{"compound": "surface dissociation step Al(CH₃)BrCl* + * → Al(CH₃)Br* + Cl* on Al/Sc-terminated Al₃Sc(111)", "method": "harmonic transition-state theory on RPBE//rev-vdW-DF2", "decadic logarithm of the forward rate coefficient in s⁻¹ at 200 °C": 10.5, "decadic logarithm of the forward rate coefficient in s⁻¹ at 300 °C": 10.8, "decadic logarithm of the forward rate coefficient in s⁻¹ at 400 °C": 11.1, "base-10 logarithm of the per-site reverse rate constant in s⁻¹ at 300 °C and unit coverages": 9.4, "log10 of the fraction of gas-phase collisions with the surface that lead to reaction at 300 °C": 0.0}
{"compound": "the reaction N2H4* → 2 NH2* on W(110)", "method": "harmonic transition-state theory on optB88-vdW//rev-vdW-DF2", "remark": "the same calculation in rev-vdW-DF2 missed its lab check on barriers", "decadic logarithm of the forward rate coefficient in s⁻¹ at 200 °C": 11.8, "decadic logarithm of the forward rate coefficient in s⁻¹ at 300 °C": 12.1, "decadic logarithm of the forward rate coefficient in s⁻¹ at 400 °C": 12.3, "base-10 logarithm of the per-site reverse rate constant in s⁻¹ at 300 °C and unit coverages": -13.1, "log10 of the fraction of gas-phase collisions with the surface that lead to reaction at 300 °C": 0.0}
{"compound": "SiBrCH₃* → SiCH₃* + Br* on the Si-terminated C54-TiSi₂(111) surface", "method": "harmonic transition-state theory on r2SCAN+rVV10//rev-vdW-DF2", "remark": "the same calculation in rev-vdW-DF2 missed its lab check on barriers", "decadic logarithm of the forward rate coefficient in s⁻¹ at 200 °C": 8.7, "decadic logarithm of the forward rate coefficient in s⁻¹ at 300 °C": 9.4, "decadic logarithm of the forward rate coefficient in s⁻¹ at 400 °C": 10.0, "base-10 logarithm of the per-site reverse rate constant in s⁻¹ at 300 °C and unit coverages": 9.6}
{"compound": "surface dissociation step Si₃H₈* + * → SiH₃SiHSiH₃* + H* on Co/Si-terminated CoSi(100)", "method": "harmonic transition-state theory on optB88-vdW//rev-vdW-DF2", "remark": "the same calculation in rev-vdW-DF2 missed its lab check on barriers; an adsorbate has partly split; it probably has a faster way to split; no saddle was found on the path", "decadic logarithm of the forward rate coefficient in s⁻¹ at 200 °C": 10.7, "decadic logarithm of the forward rate coefficient in s⁻¹ at 300 °C": 11.3, "decadic logarithm of the forward rate coefficient in s⁻¹ at 400 °C": 11.8}
{"compound": "the reaction SiCl3I* → SiCl2I* + Cl* on Si-terminated tetragonal MoSi2(112)", "method": "harmonic transition-state theory on RPBE//rev-vdW-DF2", "remark": "the reactant is unbound in this method, so this means little", "decadic logarithm of the forward rate coefficient in s⁻¹ at 200 °C": 5.2, "decadic logarithm of the forward rate coefficient in s⁻¹ at 300 °C": 6.7, "decadic logarithm of the forward rate coefficient in s⁻¹ at 400 °C": 7.7}
{"compound": "CCHCHCHC* dissociation to CHCHC* + CHC* on NiSi₂(111)-Si", "method": "harmonic transition-state theory on RPBE//rev-vdW-DF2", "remark": "the surface itself rearranges", "decadic logarithm of the forward rate coefficient in s⁻¹ at 200 °C": -0.6, "decadic logarithm of the forward rate coefficient in s⁻¹ at 300 °C": 1.8, "decadic logarithm of the forward rate coefficient in s⁻¹ at 400 °C": 3.4}
{"compound": "reaction PhEt* + O* → cyclo[C(CHCH3)CHCHCHCHCH]* + OH* on Ru(0001)", "system": "PhEt: ethylbenzene", "method": "harmonic transition-state theory on optB88-vdW//rev-vdW-DF2", "remark": "the same calculation in rev-vdW-DF2 missed its lab check on barriers; a lower path, on which other bonds change too, may exist", "log10 of the forward rate constant in s⁻¹ at 200 °C, per site at unit coverages": -1.1, "log10 of the forward rate constant in s⁻¹ at 300 °C, per site at unit coverages": 1.3, "log10 of the forward rate constant in s⁻¹ at 400 °C, per site at unit coverages": 3.0, "base-10 logarithm of the per-site reverse rate constant in s⁻¹ at 300 °C and unit coverages": 2.8}
{"compound": "formation of cyclo[CCCH₂CH₂CHCHCH₂CH]* and H* from cyclo[CCH₂CH₂CHCHCH₂CHCH]* on the Rh(211) facet", "method": "harmonic transition-state theory on RPBE//rev-vdW-DF2", "decadic logarithm of the forward rate coefficient in s⁻¹ at 200 °C": 5.5, "decadic logarithm of the forward rate coefficient in s⁻¹ at 300 °C": 6.9, "decadic logarithm of the forward rate coefficient in s⁻¹ at 400 °C": 7.9, "base-10 logarithm of the per-site reverse rate constant in s⁻¹ at 300 °C and unit coverages": 6.2}
{"compound": "reaction Mo(CH2CHCH2)Cp(CO)2* → Mo(CH2CHCH2)Cp(CO)* + CO* on Mo(110) precovered with 1.7 (Cp) per nm²", "system": "surface cell area 1.75 nm²", "method": "harmonic transition-state theory on rev-vdW-DF2", "remark": "this method missed its lab check on clean surfaces' barriers; an adsorbed state may be short-lived; may be too fast, as any rise to the separated fragments isn't counted", "decadic logarithm of the forward rate coefficient in s⁻¹ at 200 °C": 8.0, "decadic logarithm of the forward rate coefficient in s⁻¹ at 300 °C": 8.8, "decadic logarithm of the forward rate coefficient in s⁻¹ at 400 °C": 9.4}
{"compound": "surface dissociation step CH₂CH* + * → C₂H₂* + H* on Al/Rh-terminated RhAl(110)", "method": "harmonic transition-state theory on RPBE//rev-vdW-DF2", "decadic logarithm of the forward rate coefficient in s⁻¹ at 200 °C": 5.5, "decadic logarithm of the forward rate coefficient in s⁻¹ at 300 °C": 6.8, "decadic logarithm of the forward rate coefficient in s⁻¹ at 400 °C": 7.7, "base-10 logarithm of the per-site reverse rate constant in s⁻¹ at 300 °C and unit coverages": 3.4}
{"compound": "OSiO(ads) → SiO(ads) + O(ads) on Al-terminated Al₃Ti(110)", "method": "harmonic transition-state theory on optB88-vdW//rev-vdW-DF2", "remark": "the same calculation in rev-vdW-DF2 missed its lab check on barriers; the surface itself rearranges", "decadic logarithm of the forward rate coefficient in s⁻¹ at 200 °C": 10.1, "decadic logarithm of the forward rate coefficient in s⁻¹ at 300 °C": 10.7, "decadic logarithm of the forward rate coefficient in s⁻¹ at 400 °C": 11.1}
{"compound": "formation of surface-bound Al(CH₃CH(CH₂)CH₃)F and CH₃CH(CH₂)CH₃ species from adsorbed Al(CH₃CH(CH₂)CH₃)2F on the (110) face of CoAl terminated by aluminum and cobalt", "method": "harmonic transition-state theory on rev-vdW-DF2", "remark": "this method missed its lab check on barriers; an earlier saddle may be higher; no saddle was found on the path", "decadic logarithm of the forward rate coefficient in s⁻¹ at 200 °C": 13.0, "decadic logarithm of the forward rate coefficient in s⁻¹ at 300 °C": 13.1, "decadic logarithm of the forward rate coefficient in s⁻¹ at 400 °C": 13.1, "base-10 logarithm of the per-site reverse rate constant in s⁻¹ at 300 °C and unit coverages": 8.7, "log10 of the fraction of gas-phase collisions with the surface that lead to reaction at 300 °C": 0.0}
{"compound": "dissociation of adsorbed CH₃I into adsorbed CH₃ and I on Cu(111)", "method": "harmonic transition-state theory on optB88-vdW//rev-vdW-DF2", "remark": "the same calculation in rev-vdW-DF2 missed its lab check on barriers", "decadic logarithm of the forward rate coefficient in s⁻¹ at 200 °C": 6.5, "decadic logarithm of the forward rate coefficient in s⁻¹ at 300 °C": 7.6, "decadic logarithm of the forward rate coefficient in s⁻¹ at 400 °C": 8.4, "base-10 logarithm of the per-site reverse rate constant in s⁻¹ at 300 °C and unit coverages": 0.2, "log10 of the fraction of gas-phase collisions with the surface that lead to reaction at 300 °C": -2.2}
{"compound": "elementary step Mo(NH)F* → MoNF* + H* on β-Mo₂N(001) (Mo/N termination)", "method": "harmonic transition-state theory on RPBE//rev-vdW-DF2", "decadic logarithm of the forward rate coefficient in s⁻¹ at 200 °C": 2.0, "decadic logarithm of the forward rate coefficient in s⁻¹ at 300 °C": 4.0, "decadic logarithm of the forward rate coefficient in s⁻¹ at 400 °C": 5.4, "base-10 logarithm of the per-site reverse rate constant in s⁻¹ at 300 °C and unit coverages": 3.4}
{"compound": "SiClCH₂CHCH₂(ads) → SiCH₂CHCH₂(ads) + Cl(ads) on Si-terminated CoSi₂(111)", "method": "harmonic transition-state theory on r2SCAN+rVV10//rev-vdW-DF2", "remark": "the same calculation in rev-vdW-DF2 missed its lab check on barriers; the saddle has no imaginary mode on a rigid slab", "decadic logarithm of the forward rate coefficient in s⁻¹ at 200 °C": 1.3, "decadic logarithm of the forward rate coefficient in s⁻¹ at 300 °C": 3.4, "decadic logarithm of the forward rate coefficient in s⁻¹ at 400 °C": 4.9, "base-10 logarithm of the per-site reverse rate constant in s⁻¹ at 300 °C and unit coverages": 3.1}
{"compound": "surface dissociation step CH₂CH* + * → C₂H₂* + H* on Ni/Si-terminated NiSi(111)", "method": "harmonic transition-state theory on optB88-vdW//rev-vdW-DF2", "remark": "the same calculation in rev-vdW-DF2 missed its lab check on barriers", "decadic logarithm of the forward rate coefficient in s⁻¹ at 200 °C": -0.2, "decadic logarithm of the forward rate coefficient in s⁻¹ at 300 °C": 2.2, "decadic logarithm of the forward rate coefficient in s⁻¹ at 400 °C": 3.8, "base-10 logarithm of the per-site reverse rate constant in s⁻¹ at 300 °C and unit coverages": 3.3}
{"compound": "dissociation of adsorbed CH₃CH₂C into adsorbed CH₃CHC and H on Ir(211)", "method": "harmonic transition-state theory on rev-vdW-DF2", "remark": "this method missed its lab check on barriers", "decadic logarithm of the forward rate coefficient in s⁻¹ at 200 °C": 8.8, "decadic logarithm of the forward rate coefficient in s⁻¹ at 300 °C": 9.5, "decadic logarithm of the forward rate coefficient in s⁻¹ at 400 °C": 9.9, "base-10 logarithm of the per-site reverse rate constant in s⁻¹ at 300 °C and unit coverages": 6.4}
{"compound": "the reaction SiH2F* → SiHF* + H* on Si-terminated Mo5Si3(110)", "method": "harmonic transition-state theory on RPBE//rev-vdW-DF2", "remark": "the barrier may be too low, as DFT didn't follow the whole path", "decadic logarithm of the forward rate coefficient in s⁻¹ at 200 °C": 6.9, "decadic logarithm of the forward rate coefficient in s⁻¹ at 300 °C": 8.0, "decadic logarithm of the forward rate coefficient in s⁻¹ at 400 °C": 8.7, "base-10 logarithm of the per-site reverse rate constant in s⁻¹ at 300 °C and unit coverages": 7.4}
{"compound": "the reaction MoF5* + SiCl3* → MoF4* + SiCl3F* on Si-terminated Mo3Si(110)", "method": "harmonic transition-state theory on optB88-vdW//rev-vdW-DF2", "remark": "the same calculation in rev-vdW-DF2 missed its lab check on barriers; further bonds break past the saddle", "log10 of the forward rate constant in s⁻¹ at 200 °C, per site at unit coverages": 4.5, "log10 of the forward rate constant in s⁻¹ at 300 °C, per site at unit coverages": 6.0, "log10 of the forward rate constant in s⁻¹ at 400 °C, per site at unit coverages": 7.1}
{"compound": "elementary step Ir(PF₃)₃* → Ir(PF₃)₂* + PF₃* on Si-terminated IrSi(011) (b < a < c setting)", "method": "harmonic transition-state theory on RPBE//rev-vdW-DF2", "remark": "the saddle has no imaginary mode on a rigid slab", "decadic logarithm of the forward rate coefficient in s⁻¹ at 200 °C": 4.6, "decadic logarithm of the forward rate coefficient in s⁻¹ at 300 °C": 6.0, "decadic logarithm of the forward rate coefficient in s⁻¹ at 400 °C": 7.0, "base-10 logarithm of the per-site reverse rate constant in s⁻¹ at 300 °C and unit coverages": 3.5}
{"compound": "formation of cyclo[C(CHCH)CHCHCHCH]* and H* from cyclo[C(CHCH₂)CHCHCHCH]* on the Co(0001) facet", "method": "harmonic transition-state theory on optB88-vdW//rev-vdW-DF2", "remark": "the same calculation in rev-vdW-DF2 missed its lab check on barriers", "decadic logarithm of the forward rate coefficient in s⁻¹ at 200 °C": 8.0, "decadic logarithm of the forward rate coefficient in s⁻¹ at 300 °C": 8.9, "decadic logarithm of the forward rate coefficient in s⁻¹ at 400 °C": 9.6, "base-10 logarithm of the per-site reverse rate constant in s⁻¹ at 300 °C and unit coverages": 8.3}
{"compound": "surface reaction SiH₂Cl(a) → SiHCl(a) + H(a) on the Si termination of TiSi(210) (unit cell axes b < c < a)", "method": "harmonic transition-state theory on optB88-vdW//rev-vdW-DF2", "remark": "the same calculation in rev-vdW-DF2 missed its lab check on barriers", "decadic logarithm of the forward rate coefficient in s⁻¹ at 200 °C": 9.7, "decadic logarithm of the forward rate coefficient in s⁻¹ at 300 °C": 10.3, "decadic logarithm of the forward rate coefficient in s⁻¹ at 400 °C": 10.8, "base-10 logarithm of the per-site reverse rate constant in s⁻¹ at 300 °C and unit coverages": 11.1}
{"compound": "CH₃OH(ads) → CH₃O(ads) + H(ads) on Al-terminated RuAl(100)", "method": "harmonic transition-state theory on rev-vdW-DF2", "remark": "this method missed its lab check on barriers", "decadic logarithm of the forward rate coefficient in s⁻¹ at 200 °C": 10.9, "decadic logarithm of the forward rate coefficient in s⁻¹ at 300 °C": 11.2, "decadic logarithm of the forward rate coefficient in s⁻¹ at 400 °C": 11.4, "base-10 logarithm of the per-site reverse rate constant in s⁻¹ at 300 °C and unit coverages": 2.3, "log10 of the fraction of gas-phase collisions with the surface that lead to reaction at 300 °C": 0.0}
{"compound": "SiI₂CH₂CHCH₂ dissociation into CH₂CHCH₂ and SiI₂ on the Ni-terminated (100) surface of δ-Ni₂Si (lattice axes b < a < c)", "method": "harmonic transition-state theory on RPBE//rev-vdW-DF2", "decadic logarithm of the forward rate coefficient in s⁻¹ at 200 °C": 3.9, "decadic logarithm of the forward rate coefficient in s⁻¹ at 300 °C": 5.5, "decadic logarithm of the forward rate coefficient in s⁻¹ at 400 °C": 6.6}